First-principles data

## rhombohedral sodium hexafluoroarsenate in R-3, (0001)-oriented surface, a half layer of Na termination above 3 F
r²SCAN results
filled surface-state level above E_v: 0.46 eV
mean of the two principal surface stresses (tension positive): -0.6 N/m

## BaGeS3 in P2_1/c, (10-1)-oriented surface, BaS termination above S
r²SCAN+rVV10 results
filled surface-state level above E_v: 0.41 eV
mean of the two principal surface stresses (tension positive): -0.1 N/m

## Sr2ZnHfS5 in Cmc2_1, (100)-oriented surface, a half layer of Sr2ZnHfS5 termination above Sr2ZnHfS5
r²SCAN results
filled surface-state level above E_v: 0.27 eV
mean of the two principal surface stresses (tension positive): 0.1 N/m

## LiZn(CO3)(OH) in Pmn2_1, (010)-oriented surface, O termination above Zn
r²SCAN results
filled surface-state level above E_v: 0.81 eV
mean of the two principal surface stresses (tension positive): 0.0 N/m

## CsSbS2 in P2_1/c, (010)-oriented surface, S termination above Sb
r²SCAN+rVV10 results
filled surface-state level above E_v: 0.19 eV
mean of the two principal surface stresses (tension positive): 0.2 N/m

## beta-barium hexafluorozirconate, (111)-oriented surface, F (out of BaF2) termination above F, BaF (out of BaF2) and Zr
r²SCAN results
filled surface-state level above E_v: 0.66 eV
mean of the two principal surface stresses (tension positive): 0.7 N/m

## NiSnTeO6 in P-31c, (0001)-oriented surface, a half layer of NiTe termination above 3 O
r²SCAN+U results
filled surface-state level above E_v: 1.09 eV
mean of the two principal surface stresses (tension positive): -1.6 N/m

## Sr6YRh(BO3)6 in R-3, (31-42)-oriented surface, Sr (out of Sr2BO) termination above O, a half layer of O, a half layer of O, SrBO (out of Sr2BO) and SrB2O3
r²SCAN results
filled surface-state level above E_v: 0.63 eV
offset of the empty surface band minimum below the bulk CBM: 0.85 eV
mean of the two principal surface stresses (tension positive): 0.0 N/m

## BaZn2(BO3)2 in P2_12_12_1, (011)-oriented surface, Zn termination above BO4
r²SCAN results
filled surface-state level above E_v: 1.03 eV
offset of the empty surface band minimum below the bulk CBM: 0.18 eV
mean of the two principal surface stresses (tension positive): -0.9 N/m

## SrNi(SeO4)2 in R-3, (11-212) surface, ending in O (out of SrNiSe2O6) over O, SrNiSe2O5 (out of SrNiSe2O6) and O
r²SCAN+U results
filled surface-state level above E_v: 0.42 eV
mean of the two principal surface stresses (tension positive): 0.4 N/m

## perovskite Mn2CrSbO6, (010)-oriented surface, 2 O termination above MnO
r²SCAN+U results
filled surface-state level above E_v: 0.21 eV
offset of the empty surface band minimum below the bulk CBM: 0.74 eV
mean of the two principal surface stresses (tension positive): 1.2 N/m

## Ca2VO3 in P-3m1, (10-10)-oriented surface, CaO termination above VO
r²SCAN+U results
filled surface-state level above E_v: 0.42 eV
offset of the empty surface band minimum below the bulk CBM: 1.24 eV
mean of the two principal surface stresses (tension positive): 0.1 N/m

## Zr2Ni2InSb in I-42d, (101)-oriented surface, a half layer of Ni termination above ZrSb
r²SCAN results
filled surface-state level above E_v: 0.32 eV
mean of the two principal surface stresses (tension positive): 0.8 N/m

## Mg4Se3S in Pmn2_1, (010)-oriented surface, Mg2SeS termination above Mg2Se2
r²SCAN+rVV10 results
filled surface-state level above E_v: 0.15 eV
mean of the two principal surface stresses (tension positive): -0.1 N/m

## Na3In(PO4)2 in C2/m, (111)-oriented surface, a half layer of Na termination above O
r²SCAN results
filled surface-state level above E_v: 0.31 eV
offset of the empty surface band minimum below the bulk CBM: 0.15 eV
mean of the two principal surface stresses (tension positive): 0.7 N/m

## Y3MnAlS7 in P6_3, (12-30)-oriented surface, 2 S termination above S
r²SCAN results
filled surface-state level above E_v: 0.72 eV
offset of the empty surface band minimum below the bulk CBM: 0.12 eV
mean of the two principal surface stresses (tension positive): -0.1 N/m

## LaScF6 in Fm-3m, (100) surface, ending in F over LaScF4
r²SCAN results
filled surface-state level above E_v: 1.35 eV
mean of the two principal surface stresses (tension positive): 0.0 N/m

## Hf3O3N2 in Cmcm, (110)-oriented surface, 2 N termination above O
r²SCAN results
filled surface-state level above E_v: 0.29 eV
mean of the two principal surface stresses (tension positive): 1.5 N/m

## Ca2TiO4 in Fddd, (001)-oriented surface, 2 O termination above Ca2Ti
r²SCAN results
filled surface-state level above E_v: 0.59 eV
mean of the two principal surface stresses (tension positive): 0.7 N/m

## molybdenum trioxide in R3c, (11-20)-oriented surface, 2 O termination above O
r²SCAN results
filled surface-state level above E_v: 0.50 eV
mean of the two principal surface stresses (tension positive): 0.3 N/m

## spinel Y2CdS4 in Fd-3m, (111) surface, ending in half a plane of Y over Cd
r²SCAN+rVV10 results
filled surface-state level above E_v: 0.19 eV
mean of the two principal surface stresses (tension positive): -0.3 N/m

## SrRuF6 in P-1, (01-1) surface, ending in F over F, F and SrRu
r²SCAN results
filled surface-state level above E_v: 0.22 eV
mean of the two principal surface stresses (tension positive): 0.8 N/m

## MgTeO4 in P2/c, (11-1)-oriented surface, O termination above O and O
r²SCAN results
filled surface-state level above E_v: 0.39 eV
mean of the two principal surface stresses (tension positive): 1.8 N/m

## CaZn2F6 in P-31m, (10-11)-oriented surface, F termination above F and Zn
r²SCAN results
filled surface-state level above E_v: 0.35 eV
mean of the two principal surface stresses (tension positive): 0.7 N/m

## MnSc2S4 in Fd-3m, (111)-oriented surface, a half layer of Sc termination above Mn and 3 S
r²SCAN results
filled surface-state level above E_v: 0.50 eV
mean of the two principal surface stresses (tension positive): 0.0 N/m

## Sr2(O2)F2 in C2/m, (11-1)-oriented surface, F termination above O
r²SCAN results
filled surface-state level above E_v: 0.18 eV
mean of the two principal surface stresses (tension positive): 1.2 N/m

## NdSBr in P2_1/c, (010)-oriented surface, S termination above Br
r²SCAN+rVV10 results
remark: 4f levels left out
filled surface-state level above E_v: 0.42 eV
mean of the two principal surface stresses (tension positive): -0.2 N/m

## Hf2MoO6 in P-1, (010) surface, ending in Hf over O
r²SCAN+U results
filled surface-state level above E_v: 0.93 eV
mean of the two principal surface stresses (tension positive): 0.5 N/m

## strontium peroxide in I4/mmm, (110)-oriented surface, SrO2 termination above SrO2
r²SCAN results
filled surface-state level above E_v: 0.22 eV
mean of the two principal surface stresses (tension positive): 1.7 N/m

## ditellurium pentoxide in P2_1, (100)-oriented surface, O termination above O
r²SCAN results
filled surface-state level above E_v: 0.45 eV
mean of the two principal surface stresses (tension positive): -0.8 N/m

## Ba2ZnS3 in Pnma, (101)-oriented surface, a half layer of Zn termination above 2 S
r²SCAN+rVV10 results
filled surface-state level above E_v: 0.34 eV
mean of the two principal surface stresses (tension positive): 0.7 N/m

## SrS3 in P-421m, (100) surface, ending in S over SrS
r²SCAN results
filled surface-state level above E_v: 0.33 eV
mean of the two principal surface stresses (tension positive): 0.5 N/m